We ran r²SCAN on lead (Pb) (space group #229) (remark: doubtful) and found that its energy relative to the face-centred cubic (fcc) structure is 48.22 meV atom⁻¹.